{"compound": "gaseous MnCp(CO)(PF3)⁻", "system": "doublet, anion of: carbonyl(cyclopentadienyl)(trifluorophosphine)manganese", "method": "ωB97X-D3(BJ)", "Hirshfeld spin population of the CO ligand": -0.14, "Hirshfeld spin population on the trifluorophosphine ligand": -0.09}